Computed values

Task: estimate the DFT-PBEsol result for Ni3In4Sn (P4mm) (+2.25% uniaxial strain along [110]).
Answer: energy relative to the unstrained cell 2.580 meV/atom and uniaxial stress, positive in tension 2.140 GPa

Q: What does r2SCAN+rVV10 give for ordered Sn0.5Ge0.5Se0.5Te0.5 (Pm) (under biaxial strain of +3% in the (001) plane)?
A: The energy relative to the unstrained cell is 10.13 meV/atom and the mean in-plane stress, positive in tension is 1.886 GPa.

Q: What does DFT-r2SCAN give for cesium rubidium cadmium fluoride (CsRb2CdF5) (Immm) (ε_biax = -2.25% in the (100) plane, all other strains zero)?
A: The energy relative to the unstrained cell is 7.541 meV/atom and the mean in-plane stress, positive in tension is -2.319 GPa.

Q: What does DFT-r2SCAN give for In5AsSb4 (R3m) (+4.5% biaxial strain in the (0001) plane, other dimensions held)?
A: The energy relative to the unstrained cell is 42.02 meV/atom and the mean in-plane stress, positive in tension is 3.980 GPa.

Task: estimate the DFT-PBEsol result for ordered Cd0.5Zn0.5O (P3m1) ([1-100] axis strained uniaxially by +0.5%).
Answer: energy relative to the unstrained cell 0.059 meV/atom and uniaxial stress, positive in tension 0.360 GPa

Task: estimate the DFT-r2SCAN result for Ta5W4Mo (P4/mmm) (+3% uniaxial strain along [110], other dimensions held) (remark: doubtful).
Answer: energy relative to the unstrained cell 15.83 meV/atom

Task: estimate the DFT-PBEsol result for Al4N2AsSb (Pmm2) (+2% biaxial strain in the (100) plane) (remark: doubtful: the k-mesh, or the interpolation on it, may be too coarse).
Answer: energy relative to the unstrained cell 2.342 meV/atom and mean in-plane stress, positive in tension 0.068 GPa

Task: estimate the SevenNet-l3i5 (machine-learned potential) result for CuV3O8 (C2/m) (+1% biaxial strain in the (010) plane, other dimensions held).
Answer: energy relative to the unstrained cell 0.704 meV/atom and mean in-plane stress, positive in tension 0.842 GPa

Task: estimate the DFT-PBEsol result for the Pd-In compound Pd2In3 (P-3m1) (ε_biax = -3% in the (10-10) plane, all other strains zero) (remark: doubtful).
Answer: energy relative to the unstrained cell 31.63 meV/atom

Task: estimate the PET-OMat-S (machine-learned potential) result for a sheet of WMoS3Se (-2% uniaxial strain in its plane, at right angles to a shortest lattice vector).
Answer: energy relative to the unstrained cell 4.349 meV/atom and uniaxial stress, positive in tension -2.348 N/m

Q: What does DFT-PBEsol give for ordered Cd0.875Zn0.125Se0.125Te0.875 (R3m) (under biaxial strain of -1% in the (0001) plane)?
A: The energy relative to the unstrained cell is 1.632 meV/atom and the mean in-plane stress, positive in tension is -0.761 GPa.

Q: What does DFT-PBEsol give for strontium scandium tantalum oxide (Sr2ScTaO6) (P4/mmm) ([001] axis strained uniaxially by +1.5%)?
A: The energy relative to the unstrained cell is 2.306 meV/atom and the uniaxial stress, positive in tension is 3.965 GPa.

Task: estimate the PET-OMAD-S (machine-learned potential) result for tungsten arsenide (WAs) (Cmcm) (ε_biax = +3% in the (001) plane, all other strains zero).
Answer: energy relative to the unstrained cell 39.21 meV/atom and mean in-plane stress, positive in tension 12.23 GPa

Q: What does DFT-PBEsol give for chalcopyrite cadmium tin arsenide ([100] axis strained uniaxially by +1%)?
A: The energy relative to the unstrained cell is 0.344 meV/atom and the uniaxial stress, positive in tension is 0.433 GPa.

Q: What does PET-OMat-S (machine-learned potential) give for the Ba-Cu-Ag-In compound BaCuAg2In (I4mm) ([001] axis strained uniaxially by -1.5%)?
A: The energy relative to the unstrained cell is 0.491 meV/atom and the uniaxial stress, positive in tension is -0.416 GPa.

Task: estimate the DFT-r2SCAN result for lithium scandium bismuth oxide (LiSc2BiO6) (R3) (under biaxial strain of -1.5% in the (0001) plane).
Answer: energy relative to the unstrained cell 4.602 meV/atom and mean in-plane stress, positive in tension -4.213 GPa